First-principles data

At the DFT (LDA) level, a (100) slab of anatase-type O₂Sn (thickness t = 4.0 Å) shows an average nearest-neighbor distance ⟨d_NN⟩ of 1.994 Å, a z_max − z_min of the slab's atomic positions of 2.510 Å and a shortest nearest-neighbor distance of 1.971 Å. According to DFT-PBEsol, a (112̄0) slab of CGe₃ in P6̄m2, hexagonal (thickness t = 5.4 Å) has an average nearest-neighbor distance ⟨d_NN⟩ of 2.086 Å, a z_max − z_min of the slab's atomic positions of 4.686 Å and a shortest nearest-neighbor distance of 1.345 Å. According to DFT (LDA), a (001) slab of rutile O₂Ti (thickness t = 8.8 Å) has an average nearest-neighbor distance ⟨d_NN⟩ of 1.792 Å, a z_max − z_min of the slab's atomic positions of 7.476 Å and a shortest nearest-neighbor distance of 1.761 Å. At the r2SCAN+D3(BJ) level, a sheet of TiOCl in Pmmn (1 layer) (remark: doubtful: the k-mesh, or the interpolation on it, may be too coarse) shows an average nearest-neighbor distance ⟨d_NN⟩ of 2.121 Å, a vertical distance between the top and bottom atoms of 5.009 Å, an a of 3.229 Å and a b-axis length of 3.954 Å. According to DFT-PBEsol, a (112̄0) slab of As₂Ga₃Sb in P3m1, trigonal (thickness t = 6.2 Å) has an average nearest-neighbor distance ⟨d_NN⟩ of 2.481 Å, a z_max − z_min of the slab's atomic positions of 4.930 Å and a shortest nearest-neighbor distance of 2.430 Å. At the DFT-PBE level, a (001) slab of MoSi in P2₁3, cubic (thickness t = 7.3 Å) shows an average nearest-neighbor distance ⟨d_NN⟩ of 2.512 Å, a z_max − z_min of the slab's atomic positions of 5.667 Å and a shortest nearest-neighbor distance of 2.473 Å. According to DFT-PBE, a (100) slab of VW in Cmmm, orthorhombic (thickness t = 6.2 Å) has an average nearest-neighbor distance ⟨d_NN⟩ of 2.531 Å, a z_max − z_min of the slab's atomic positions of 4.361 Å and a shortest nearest-neighbor distance of 2.521 Å. According to DFT-PBEsol, a (110) slab of ReTe₂ in Pa3̄, cubic (thickness t = 6.9 Å) has an average nearest-neighbor distance ⟨d_NN⟩ of 2.582 Å, a z_max − z_min of the slab's atomic positions of 6.592 Å and a shortest nearest-neighbor distance of 2.518 Å. At the DFT-PBEsol level, the (10-10) surface of Sc2YN3 in P-3m1 (11.3 Å film) shows an average nearest-neighbor distance ⟨d_NN⟩ of 2.134 Å, a z_max − z_min of the slab's atomic positions of 9.775 Å and a shortest nearest-neighbor distance of 1.987 Å. According to DFT-PBE, a (101̄0) slab of L11 CuNi (thickness t = 5.8 Å) has an average nearest-neighbor distance ⟨d_NN⟩ of 2.451 Å, a z_max − z_min of the slab's atomic positions of 4.885 Å and a shortest nearest-neighbor distance of 2.382 Å. According to DFT-PBE, a (112̄0) slab of CTi₂ in R3̄m, rhombohedral (thickness t = 4.6 Å) has an average nearest-neighbor distance ⟨d_NN⟩ of 2.038 Å, a z_max − z_min of the slab's atomic positions of 3.016 Å and a shortest nearest-neighbor distance of 2.017 Å. According to DFT-PBEsol, the (100) surface of AgCu2AuSn2 in I4mm (8.2 Å film) has an average nearest-neighbor distance ⟨d_NN⟩ of 2.620 Å, a z_max − z_min of the slab's atomic positions of 6.349 Å and a shortest nearest-neighbor distance of 2.580 Å. At the rev-vdW-DF2 level, an isolated sheet of HfTaTe₄ in P2/m, monoclinic (2L) shows an average nearest-neighbor distance ⟨d_NN⟩ of 2.825 Å, a vertical distance between the top and bottom atoms of 10.38 Å and a mean layer spacing of 6.740 Å. According to PBE+D3(BJ), a sheet of 3R-NbSe2 in R3m (3 layers) has an average nearest-neighbor distance ⟨d_NN⟩ of 2.593 Å, a vertical distance between the top and bottom atoms of 15.85 Å and a mean layer spacing of 6.238 Å. According to DFT-PBE, a (110) film of ReRh (about 10 Å thick ({100} on the underlying cubic axes), with Pt for the outermost Rh) has an average nearest-neighbor distance ⟨d_NN⟩ of 2.626 Å, a vertical distance between the top and bottom atoms of 7.585 Å and a distance from a substituent to the closest unsubstituted atom of the slab of 2.649 Å. At the DFT-PBEsol level, a (110) slab of Rh in Fm3̄m, cubic (thickness t = 10.7 Å) shows an average nearest-neighbor distance ⟨d_NN⟩ of 2.592 Å, a z_max − z_min of the slab's atomic positions of 9.115 Å and a shortest nearest-neighbor distance of 2.566 Å. According to DFT-PBEsol, a (110) slab of Cs₂F₆Pd in Fm3̄m, cubic (thickness t = 9.5 Å) has an average nearest-neighbor distance ⟨d_NN⟩ of 2.174 Å, a z_max − z_min of the slab's atomic positions of 8.822 Å and a shortest nearest-neighbor distance of 1.912 Å. According to DFT-PBEsol, a (101̄0) slab of CSi in P6₃/mmc, hexagonal (thickness t = 4.9 Å) has an average nearest-neighbor distance ⟨d_NN⟩ of 1.972 Å, a z_max − z_min of the slab's atomic positions of 3.877 Å and a shortest nearest-neighbor distance of 1.959 Å. According to DFT-PBE, a (010) slab of CN₃Nb₂V₂ in Cm, monoclinic (thickness t = 6.1 Å) has an average nearest-neighbor distance ⟨d_NN⟩ of 1.973 Å, a z_max − z_min of the slab's atomic positions of 4.763 Å and a shortest nearest-neighbor distance of 1.895 Å. At the DFT-PBE level, the (101) surface of KNi2S2 in I4/mmm (11.0 Å film) shows an average nearest-neighbor distance ⟨d_NN⟩ of 2.416 Å, a z_max − z_min of the slab's atomic positions of 10.04 Å and a shortest nearest-neighbor distance of 2.126 Å. According to DFT-PBE, a (001) slab of Ag₂Al₃ (thickness ≈ 10 Å, indices referred to the ordered cell, Sn substituted for the outermost Al) has an average nearest-neighbor distance ⟨d_NN⟩ of 2.753 Å, a vertical distance between the top and bottom atoms of 9.163 Å and a distance from a substituent to the closest unsubstituted atom of the slab of 2.920 Å. At the DFT-PBEsol level, a (001) slab of rocksalt SbY (thickness t = 12.2 Å) shows an average nearest-neighbor distance ⟨d_NN⟩ of 3.019 Å, a z_max − z_min of the slab's atomic positions of 9.429 Å and a shortest nearest-neighbor distance of 2.977 Å. According to DFT-PBE, a (010) slab of BiO₄Sb in Cmmm, orthorhombic (thickness t = 11.2 Å) has an average nearest-neighbor distance ⟨d_NN⟩ of 2.082 Å, a z_max − z_min of the slab's atomic positions of 9.775 Å and a shortest nearest-neighbor distance of 1.948 Å. At the DFT-PBEsol level, the (001) surface of TiGe2O6 in C2/c (7.9 Å film) shows an average nearest-neighbor distance ⟨d_NN⟩ of 1.769 Å, a z_max − z_min of the slab's atomic positions of 8.209 Å and a shortest nearest-neighbor distance of 1.682 Å.